| compound | symmetry | functional | remark | result |
|---|---|---|---|---|
| orthorhombic NbScBC | Cmcm, orthorhombic | DFT (r2SCAN) | - | mass density 5.43 g/cc; energy above the convex hull of competing phases 121 meV atom⁻¹; atomization energy per atom 6.76 eV/atom; density of states at the Fermi energy 0.57 per eV per atom |
| AlN(11-20) (P6_3mc) covered by Ti2GaN(0001) (P6_3/mmc), coincidence cell 4 | - | r2SCAN+rVV10 | this method failed a lab check: work of separation | work of separation 2.95 J/m² |
| CaO(100) (Fm-3m)/RuSi(100) (P2_13) stack | - | r2SCAN+rVV10 with HSE06 band edges | - | band offset VBM(film) − VBM(substrate) -1.95 eV; band offset CBM(film) − CBM(substrate) 2.67 eV |
| F-43m AlSb(110) on F-43m InAs(110) | - | r2SCAN+rVV10 | - | work of separation 1.52 J/m²; shortest interatomic distance across the interface 2.45 angstrom; interfacial dipole shift 0.0537 eV |